wurtzite GaN doped with 16.7% Sc on the cation sites, with the dopants aligned in continuous columns along the c axis, relaxed lattice, Ga40Sc8N48 simulation cell; PBEsol (remark: not checked against measurements); electromechanical coupling kt² 4.0 %
Ge vacancy near the interface of SiO2 on relaxed Si0.75Ge0.25(001), 7.9 Å from interface 1 on the Si0.75Ge0.25 side, at a site with 1 Ge and 3 Si nearest neighbours; HSE06 (remark: one site in one model; one charge is only metastable; not converged with the cell's size; this method missed its lab check); transition level above valence band of Si0.75Ge0.25 (-2/-3) 1.39 eV; transition level below conduction band of Si0.75Ge0.25 (-2/-3) -0.38 eV; transition level above valence band of amorphous SiO2 (-2/-3) 5.55 eV; transition level below conduction band of amorphous SiO2 (-2/-3) 1.92 eV
dissociation of SiH3N(C(CH3)(NCH3))(CH3)* into Me-amd* and SiH3* on Si-terminated CoSi2(111), Me-amd: N,N'-dimethylacetamidinate; rev-vdW-DF2 (remark: not checked against measurements); reaction energy (each species adsorbed separately) -1.04 eV
amorphous phase of Si2N2O, reaction Si-O + HBr → Si-Br + H-O of one molecule with one Si-O bond, in the reaction product, for a 1.64 Å bond chosen as representative, where the Si under attack was bound to 1 O and 3 N and the departing O to 2 Si at 126° to the bond; r2SCAN+rVV10 (remark: a learned potential made the glass; other bonds change too); distance from the attacked Si to the leaving O 3.73 Å; distance from the attacked Si to the molecule's Br 2.30 Å; distance from the molecule's Br to the transferred H 2.75 Å; distance from the leaving O to the transferred H 0.97 Å
bare Ir(111), Cl atom (bonded to Ti, and to Ir of the surface; one of 3 alike) of intact adsorbed TiCl4, coverage 0.98 per nm²; PBEsol ΔSCF on r2SCAN+rVV10 geometries (remark: not checked against measurements); core-level Cl 2p3/2 binding-energy shift (relative to Cl bonded to Ti in gaseous TiCl4, after adding the adsorbate-free surface's work function) -2.13 eV
anatase TiO2 with 1 Al for Ti and 1 F for O in 16 formula units, lowest arrangement found, stress-free, space group Pm; r2SCAN+rVV10 (remark: not checked against measurements); computed band gap 2.56 eV
3C-gallium monophosphide, As in an interstitial position (As(i)); DD-RSH-CAM; distance from the As atom to its nearest neighbour, P (charge 0) 2.31 Å; distance from the As atom to its nearest neighbour, Ga (charge -1) 2.29 Å
HF/Mo3Si(110) (Si-terminated); rev-vdW-DF2 (remark: this method missed its lab check); adsorption energy (negative if bound) -0.25 eV